DFT results

At the r2SCAN level, Y6Ir5Au in Cmmm shows an ωp of 4.64 eV, a root mean square (RMS) electron velocity on the Fermi surface of 6.17 ×10⁵ m/s, a ρ0 × λ of 15.9 ×10⁻¹⁶ Ω m², a minimum plasma frequency of 4.55 eV, a highest plasma frequency ωp in any direction of 4.73 eV and a product of bulk resistivity and mean free path (ρ0λ) along the optimal axis of 15.5 ×10⁻¹⁶ Ω m².
According to r2SCAN, Zr5CuS10 in P1 has an ωp of 1.82 eV, a root mean square (RMS) electron velocity on the Fermi surface of 2.68 ×10⁵ m/s, a ρ0 × λ of 42.7 ×10⁻¹⁶ Ω m², a minimum plasma frequency of 0.90 eV, a highest plasma frequency ωp in any direction of 2.19 eV and a product of bulk resistivity and mean free path (ρ0λ) along the optimal axis of 30.8 ×10⁻¹⁶ Ω m².
At the r2SCAN level, Sn3InSr4 in Pmm2 shows an ωp of 2.12 eV, a root mean square (RMS) electron velocity on the Fermi surface of 4.82 ×10⁵ m/s, a ρ0 × λ of 56.9 ×10⁻¹⁶ Ω m², a minimum plasma frequency of 0.58 eV, a highest plasma frequency ωp in any direction of 3.10 eV and a product of bulk resistivity and mean free path (ρ0λ) along the optimal axis of 27.7 ×10⁻¹⁶ Ω m².
According to r2SCAN, Ba2Pd4AgSb3 in P-4m2 has an ωp of 3.88 eV, a root mean square (RMS) electron velocity on the Fermi surface of 5.35 ×10⁵ m/s, a ρ0 × λ of 18.6 ×10⁻¹⁶ Ω m², a minimum plasma frequency of 2.95 eV, a highest plasma frequency ωp in any direction of 4.27 eV and a product of bulk resistivity and mean free path (ρ0λ) along the optimal axis of 15.1 ×10⁻¹⁶ Ω m².
At the r2SCAN level, Ga2In2Zn in R-3m shows an ωp of 9.72 eV, a root mean square (RMS) electron velocity on the Fermi surface of 13.8 ×10⁵ m/s, a ρ0 × λ of 7.46 ×10⁻¹⁶ Ω m², a minimum plasma frequency of 9.65 eV, a highest plasma frequency ωp in any direction of 9.86 eV and a product of bulk resistivity and mean free path (ρ0λ) along the optimal axis of 7.17 ×10⁻¹⁶ Ω m².
At the r2SCAN level, Au4ZnIn2Sn3 in P3m1 shows an ωp of 6.07 eV, a root mean square (RMS) electron velocity on the Fermi surface of 10.1 ×10⁵ m/s, a ρ0 × λ of 13.8 ×10⁻¹⁶ Ω m², a minimum plasma frequency of 3.80 eV, a highest plasma frequency ωp in any direction of 6.93 eV and a product of bulk resistivity and mean free path (ρ0λ) along the optimal axis of 10.6 ×10⁻¹⁶ Ω m².
According to r2SCAN, AgSrBaGe3 in Fmmm has an ωp of 1.45 eV, a root mean square (RMS) electron velocity on the Fermi surface of 4.05 ×10⁵ m/s, a ρ0 × λ of 98.2 ×10⁻¹⁶ Ω m², a minimum plasma frequency of 1.15 eV, a highest plasma frequency ωp in any direction of 1.64 eV and a product of bulk resistivity and mean free path (ρ0λ) along the optimal axis of 79.7 ×10⁻¹⁶ Ω m².
At the r2SCAN level, Sn3Mg6La2 in P-62m shows an ωp of 1.60 eV, a root mean square (RMS) electron velocity on the Fermi surface of 3.83 ×10⁵ m/s, a ρ0 × λ of 76.7 ×10⁻¹⁶ Ω m², a minimum plasma frequency of 1.49 eV, a highest plasma frequency ωp in any direction of 1.80 eV and a product of bulk resistivity and mean free path (ρ0λ) along the optimal axis of 64.3 ×10⁻¹⁶ Ω m².
According to r2SCAN, Sc2PdZn5 in Cmcm has an ωp of 4.19 eV, a root mean square (RMS) electron velocity on the Fermi surface of 5.27 ×10⁵ m/s, a ρ0 × λ of 15.6 ×10⁻¹⁶ Ω m², a minimum plasma frequency of 3.32 eV, a highest plasma frequency ωp in any direction of 5.27 eV and a product of bulk resistivity and mean free path (ρ0λ) along the optimal axis of 10.4 ×10⁻¹⁶ Ω m².
At the r2SCAN level, Fe2Cr in I4/mmm shows an ωp of 4.01 eV, a root mean square (RMS) electron velocity on the Fermi surface of 3.02 ×10⁵ m/s, a ρ0 × λ of 10.4 ×10⁻¹⁶ Ω m², a minimum plasma frequency of 3.59 eV, a highest plasma frequency ωp in any direction of 4.21 eV and a product of bulk resistivity and mean free path (ρ0λ) along the optimal axis of 9.15 ×10⁻¹⁶ Ω m².
According to r2SCAN, Sn2MgAgSe4 in P2/m has an ωp of 3.01 eV, a root mean square (RMS) electron velocity on the Fermi surface of 6.76 ×10⁵ m/s, a ρ0 × λ of 37.8 ×10⁻¹⁶ Ω m², a minimum plasma frequency of 2.68 eV, a highest plasma frequency ωp in any direction of 3.27 eV and a product of bulk resistivity and mean free path (ρ0λ) along the optimal axis of 33.7 ×10⁻¹⁶ Ω m².
According to r2SCAN, In3Zr2Mg3 in Pmmm has an ωp of 4.08 eV, a root mean square (RMS) electron velocity on the Fermi surface of 6.38 ×10⁵ m/s, a ρ0 × λ of 20.3 ×10⁻¹⁶ Ω m², a minimum plasma frequency of 3.69 eV, a highest plasma frequency ωp in any direction of 4.39 eV and a product of bulk resistivity and mean free path (ρ0λ) along the optimal axis of 18.6 ×10⁻¹⁶ Ω m².
According to r2SCAN, Sn4IrRh3Ca2 in P-4m2 has an ωp of 3.71 eV, a root mean square (RMS) electron velocity on the Fermi surface of 4.86 ×10⁵ m/s, a ρ0 × λ of 18.7 ×10⁻¹⁶ Ω m², a minimum plasma frequency of 2.49 eV, a highest plasma frequency ωp in any direction of 4.19 eV and a product of bulk resistivity and mean free path (ρ0λ) along the optimal axis of 14.6 ×10⁻¹⁶ Ω m².
At the r2SCAN level, Ga3La2Si2 in C2/m shows an ωp of 3.87 eV, a root mean square (RMS) electron velocity on the Fermi surface of 6.25 ×10⁵ m/s, a ρ0 × λ of 21.4 ×10⁻¹⁶ Ω m², a minimum plasma frequency of 3.75 eV, a highest plasma frequency ωp in any direction of 3.97 eV and a product of bulk resistivity and mean free path (ρ0λ) along the optimal axis of 21.2 ×10⁻¹⁶ Ω m².
According to r2SCAN, Rh3Ca2P3 in Pmmn has an ωp of 2.90 eV, a root mean square (RMS) electron velocity on the Fermi surface of 4.34 ×10⁵ m/s, a ρ0 × λ of 26.6 ×10⁻¹⁶ Ω m², a minimum plasma frequency of 2.69 eV, a highest plasma frequency ωp in any direction of 3.22 eV and a product of bulk resistivity and mean free path (ρ0λ) along the optimal axis of 22.9 ×10⁻¹⁶ Ω m².
At the r²SCAN+U+rVV10 level, Mn3NaI8 in R-3m shows an ωp of 0.96 eV, a root mean square (RMS) electron velocity on the Fermi surface of 1.28 ×10⁵ m/s, a ρ0 × λ of 76.7 ×10⁻¹⁶ Ω m², a minimum plasma frequency of 0.94 eV, a highest plasma frequency ωp in any direction of 0.98 eV and a product of bulk resistivity and mean free path (ρ0λ) along the optimal axis of 72.2 ×10⁻¹⁶ Ω m².